DFT results

hafnium selenide (HfSe3) (P21/m, No. 11), Pb incorporated on the Se sublattice (site 2 of 3), 1 in every 24 substituted
functional: optB86b-vdW
calculated gap between filled and empty levels: 0.000 eV

Li2Cu2TeO6 (C2/m, No. 12), neutral Cu-on-Li antisite, 33-atom simulation cell
functional: HSE06 hybrid DFT
calculated gap between filled and empty levels: 1.255 eV
net spin moment of the cell: 0.000 μB
largest spin moment on one atom: 0.737 μB